DFT results

| formula | space group | theory | ρ(300 K) [μΩ·cm] |
|---|---|---|---|
| AuHf2 | I4/mmm, tetragonal | PBEsol | 27.3 |